Compound	Space group	System	Theory	Remark	Result
A15 V3Sn	Pm-3n	Ti substituting for Sn, 1 in 8	r2SCAN	-	density of electronic states g(E) within roughly 0.4 eV on either side of the Fermi level 1.197 states/eV per atom
CuIr<sub>2</sub>Nb	-	slab cut parallel to the (100) plane, about 8 Å thick ({110} on the underlying tetragonal axes), with Ag for the outermost Cu	WC	-	density of electronic states g(E) within roughly 0.2 eV on either side of the Fermi level 0.832 states/eV per atom
Al<sub>3</sub>NiSc<sub>3</sub>Si<sub>2</sub> (10-10) surface	P-62m, No. 189	17.0 Å film	HSE06	doubtful: it includes the strain energy of another functional's geometry	surface energy 1.40 J/m²
ZrCaP (100) surface	P4/nmm, No. 129	10.2 Å film	HSE06	-	density of electronic states g(E) within roughly 0.2 eV on either side of the Fermi level 0.458 states/eV per atom
Al<sub>3</sub>RhSc<sub>2</sub>YSi<sub>2</sub>	Amm2, No. 38	neutral aluminum on the yttrium site (Al<sub>Y</sub>), 36-atom cell	SCAN+rVV10	-	density of electronic states g(E) within roughly 0.4 eV on either side of the Fermi level 0.323 states/eV per atom
Al<sub>4</sub>Mn<sub>3</sub>YO<sub>12</sub>	Im-3, No. 204	-	HSE06	not the ground state	Hill-averaged shear modulus G<sub>H</sub> 149.8 GPa; polycrystalline Young's modulus (Hill) 370.0 GPa; second-order elastic constant C<sub>11</sub> 419.2 GPa; second-order elastic constant C<sub>12</sub> 139.7 GPa; second-order elastic constant C<sub>44</sub> 156.9 GPa; maximum local spin moment 3.523 μ_B
LaZr4Se8	R-3m	S substituting for Se (3-fold site), 1 in 16	vdW-DF-cx	-	density of electronic states g(E) within roughly 0.4 eV on either side of the Fermi level 0.436 states/eV per atom
TaHf<sub>4</sub>SSe<sub>9</sub>	P1, No. 1	neutral tantalum on the hafnium site (Ta<sub>Hf</sub>) (site 3 of 4), 30-atom cell	r2SCAN+D3(BJ)	-	mean outward NN displacement Δr around the defect -0.039 Å; maximum displacement of a host atom from its unrelaxed position 0.242 Å